* MoOCl3 (P42nm): DFT-PBE maximum magnetic moment on an individual atom 0.36 μB, magnetization 0.00 T, energy of the lowest non-ferromagnetic order relative to the ferromagnetic state -2 meV per magnetic atom
* monoclinic MgGaSiN₃ (Cc, no. 9): DFT-HSE06 calculated smallest valence-to-conduction band separation at the same k-point 5.07 eV, density 4.19 g cm⁻³, E_hull (compound itself excluded from the hull) 12 meV/atom